| Compound | Symmetry | Case | Functional | Remark | Enthalpy of formation [eV per atom] |
|---|---|---|---|---|---|
| hexagonal Ag3Dy3Si2Ge | P-62m | - | PET-OMat-S (machine-learned potential) | - | -0.6 |
| hexagonal NiCaPH | P6_3mc | - | r²SCAN | - | -0.7 |
| trigonal Al3PtIrMo3 | P3 | P3 ordered phase, 58% dissimilar pairs | HSE | doubtful: it includes the strain energy of another functional's geometry | -0.3 |
| AuIn3Sb2Te2 | P-4m2 | - | DFT-LDA | doubtful: it includes the strain energy of another functional's geometry | -0.1 |
| Li3PtPd8 | R-3m | - | PET-OMAD-S (machine-learned potential) | - | -0.1 |
| tetragonal AgEuTeF | P4/nmm | - | GGA-PBEsol | - | -1.9 |
| monoclinic LaSrAsSe | C2 | - | r²SCAN | - | -2.0 |
| orthorhombic MgCa2O3 | Immm | - | r2SCAN+D3(BJ) | - | -3.1 |